Calculated properties

Compound	System	Functional	Remark	C_Q (e²qQ/h) of ¹⁷O [MHz]	Electric field gradient asymmetry parameter
low-density a-InGaZnO4 model with ρ = 5.53 g·cm⁻³	O atom (bonded to 1 In, 1 Ga and 1 Zn; 3.62 Å from the defect) at interstitial H (charge -1; as a hydroxyl; nearest metals In at 2.5 Å, Ga at 2.6 Å, In at 2.8 Å, In at 2.8 Å and Zn at 2.9 Å)	r2SCAN meta-GGA	such values missed their lab check; a learned potential made the glass; it may ionize in a larger cell; metals trap two of the electrons, and in HSE06 such forms are almost never as stable as charge +1	4.31	0.24